First-principles data

Within HSE03, the (10-10) Ge2Pd6Sb surface (P-62m, hexagonal) (d_slab = 18.5 Å) (remark: doubtful: it includes the strain energy of another functional's geometry) is found to have a specific surface energy of 1.25 J/m^2.
Within N12, Be on the Al site (Be_Al) (site 2 of 3) in Al3As4Ga2P (R3m, rhombohedral) (1 out of 21) is found to have a computed maximum bandgap in the neighbourhood of the Fermi energy of 1.227 eV and a computed E_LUMO − E_HOMO of 0.000 eV.